Compound	Symmetry	System	Functional	Result
Ag5CuSn2	Pm	under biaxial strain of +0.8% in the (001) plane	r2SCAN	first-shell Ag bond distance (max.) 3.064 Å; out-of-plane strain normal to (001) -1.086 %
MoNbAg2Al4	Pmm2	under biaxial strain of -1.6% in the (100) plane	PBEsol	first-shell Ag bond distance (max.) 2.905 Å; out-of-plane strain normal to (100) 2.002 %
Ag2O3	Fdd2	+0.8% uniaxial strain along [001]	PBE	first-shell Ag bond distance (max.) 2.073 Å; mean transverse normal strain -0.213 %
Ag2NiSn	Pmn21	under biaxial strain of -1.6% in the (010) plane	PBEsol	first-shell Ag bond distance (max.) 2.977 Å; out-of-plane strain normal to (010) 2.524 %
Lu4Ag2LiCuS8	Cm	under biaxial strain of -1.5% in the (001) plane	PBEsol	first-shell Ag bond distance (max.) 2.539 Å; out-of-plane strain normal to (001) 1.225 %
Ag7Cd	Cmmm	-1% biaxial strain in the (010) plane	PBEsol	first-shell Ag bond distance (max.) 2.899 Å; out-of-plane strain normal to (010) 1.310 %
ε-Ag3Sn	Pmmn	-0.8% biaxial strain in the (001) plane	PBEsol	first-shell Ag bond distance (max.) 3.020 Å
Ag2CuSn	Pm	-0.8% uniaxial strain along [010]	PBE	first-shell Ag bond distance (max.) 3.312 Å; mean transverse normal strain 0.323 %
AgPd6AuSn4	C2/m	under biaxial strain of +1% in the (001) plane	PBEsol	first-shell Ag bond distance (max.) 3.119 Å; out-of-plane strain normal to (001) -1.526 %
TaW3Ag	Cm	under 7.5 GPa pressure	r2SCAN	first-shell Ag bond distance (max.) 3.201 Å; volume change -2.845 %
WTaAg2	Imm2	under 3 GPa pressure	PBEsol	first-shell Ag bond distance (max.) 3.326 Å; volume change -1.743 %
Ni2AuAg	Pmm2	-	PBEsol	first-shell Ag bond distance (max.) 2.721 Å
MoAg	Cmmm	-2.4% biaxial strain in the (010) plane	PBEsol	first-shell Ag bond distance (max.) 2.937 Å; out-of-plane strain normal to (010) 3.389 %
AgTlTe	Pnma	under biaxial strain of -0.8% in the (001) plane	PBE	first-shell Ag bond distance (max.) 3.663 Å; out-of-plane strain normal to (001) 1.190 %
CoAgCu3	Imm2	-0.5% uniaxial strain along [010]	PBE	first-shell Ag bond distance (max.) 2.744 Å; mean transverse normal strain 0.232 %
Ag2Ni3Sn2	Cm	under biaxial strain of -3% in the (010) plane	PBEsol	first-shell Ag bond distance (max.) 3.201 Å; out-of-plane strain normal to (010) 3.679 %